{"formula": "cubic GeC7", "sg": "P-43m, No. 215", "xc": "AM05", "mixing enthalpy (reference states: C and Ge, both in space group Fd-3m) [meV/atom]": 733.8}
{"formula": "VCrBr3Cl3", "case": "2D slab", "xc": "MS2", "magnetic moment [μB/atom]": 0.62}
{"formula": "TaNbO5", "sg": "Pm", "case": "Hf substituting for Ta, 1 in 4", "xc": "PBE", "remark": "doubtful", "total magnetization of the cell [Bohr magnetons]": 0.219, "max. atomic spin moment m_s [Bohr magnetons]": 0.018}
{"formula": "HfGe2Si3N8", "sg": "Cm", "xc": "LDA", "remark": "doubtful: it includes the strain energy of another functional's geometry", "mixing enthalpy with respect to Imm2 Ge3Si3N8 and Imm2 Hf3Si3N8 [meV/atom]": 68.55}
{"formula": "SrCuP", "sg": "P63/mmc", "case": "S substituting for P, 1 in 8", "xc": "LDA", "remark": "doubtful", "mean density of states in a window of roughly ±0.4 eV centred on E_F [states/eV per atom]": 0.235}
{"formula": "rocksalt HfN", "case": "C-on-N substitution, 1 out of 16", "xc": "PBE", "ΔE_sub [eV]": 0.98}
{"formula": "BiSc2N3", "sg": "Immm", "case": "(010) surface, 7.2 Å film", "xc": "PBE", "conduction band minimum below the vacuum level [eV]": 3.02}
{"formula": "monoclinic ordered Ba0.5Ca0.5Sb2", "sg": "Pm, No. 6", "case": "Ge-on-Sb substitution (site 4 of 4), 1 out of 16", "xc": "MACE-MPA-0 (machine-learned potential)", "ΔE_sub [eV]": 0.23}
{"formula": "fcc Sr", "experiment": "a = 6.087 Å (293 K), density 2.5 g/cm³ (printed as specific gravity)", "xc": "PBE", "lattice parameter a [Å]": 6.026, "density ρ [g cm⁻³]": 2.659, "mean nearest-neighbour distance [Å]": 4.261, "Sr–neighbour distance averaged over the 12 closest atoms [Å]": 4.261}
{"formula": "trigonal ordered ZnS0.5Se0.5", "sg": "P3m1, No. 156", "case": "neutral S-on-Zn antisite (site 5 of 6), pure-element reservoirs, 36-atom supercell", "xc": "PBE+D3", "remark": "doubtful: it includes the strain energy of another functional's geometry", "ΔE_f [eV]": 3.75}
{"formula": "Co4SiV", "sg": "Pmc21", "xc": "PBE", "remark": "doubtful: it includes the strain energy of another functional's geometry", "enthalpy of formation [eV/atom]": -0.28}
{"formula": "orthorhombic Rb2Se3", "sg": "Cmc21, No. 36", "case": "(110) facet, slab thickness = 18.7 Å", "xc": "HSE06@PBE", "conduction band minimum below the vacuum level [eV]": 2.93}
{"formula": "L11 NiCu", "sg": "R-3m", "xc": "EAM (force field)", "V/N [Å³ per atom]": 11.4}
{"formula": "Li2O", "sg": "Fm-3m", "case": "(111) surface, 10.7 Å film", "xc": "MACE-MPA-0 (machine-learned potential)", "surface energy [J m-2]": 0.43}
{"formula": "A-La2O3", "case": "neutral vacancy on the O sublattice (4-fold site), 30-atom simulation cell, O-rich chemical potentials", "xc": "PBE", "remark": "doubtful: it includes the strain energy of another functional's geometry", "ΔE_f [eV]": 6.37}
{"formula": "Be4CuAl", "sg": "Cm", "case": "neutral Cu-on-Be antisite (12-fold site), under -4.5% of biaxial strain in the (110) plane, 36-atom cell, from the pure elements", "xc": "PBE", "ΔE_f [eV]": -0.10}